CdHg5S6 (Pm, #6), -0.75% (001) biaxial strain by PBE -> strain energy 0.824 meV atom⁻¹, average in-plane normal stress (+ tensile, − compressive) -0.664 GPa